Computed values

| Crystal | Functional | Remark | Elastic constant C11 [GPa] | Elastic constant C12 [GPa] | experiment |
|---|---|---|---|---|---|
| indium monoantimonide (InSb) | LDA | doubtful | 64.27 | 39.96 | C11 67.2 GPa (zincblende, 298 K), C12 36.7 GPa (single crystal, 298 K, adiabatic) |